| Crystal | Case | Theory | Remark | Result |
|---|---|---|---|---|
| F on O's site in amorphous In-Ga-Zn oxide (In:Ga:Zn = 5:1:3) | at an O site originally bonded to Ga at 1.88 Å, In at 2.16 Å, In at 2.18 Å, In at 2.23 Å, Fermi level at the conduction band minimum, against ½F2 and ½O2 | DD-PBE0 | a learned potential made the glass; not checked against measurements; one site in one model | formation energy (charge +1) -0.99 eV |
| a free-standing (01-12) film of 8 cation layers cut from α (corundum, R-3c) Al2O3 | indexed on a 4.8 × 4.8 × 13.0 Å cell, with 1 × (O replaced by 2 F) on each face per 24 Å² cell | r2SCAN+rVV10 | not checked against measurements | mean bond length of F bound to 1 cation (at the surface) 1.66 Å; mean Bader charge of F bound to 1 cation (at the surface) -0.85 e; mean bond length of F bound to 3 cations (at the surface) 1.96 Å; mean Bader charge of F bound to 3 cations (at the surface) -0.90 e; mean bond length of O bound to 3 cations (at the surface) 1.83 Å; mean Bader charge of O bound to 3 cations (at the surface) -1.63 e |